Computed values

- (011) C₈H₄₀N₄O₁₆P₄ surface (space group P2₁/c, #14), terminated by H (out of 4 H), with CH₂ (out of CH₃O₂), H (out of HN), a half layer of H, H, C, N (out of HN), HO₂ (out of CH₃O₂), 2 H, H, 3 H (out of 4 H) and CO beneath, from the bulk band edges: r²SCAN+rVV10 VBM depth below vacuum 6.14 eV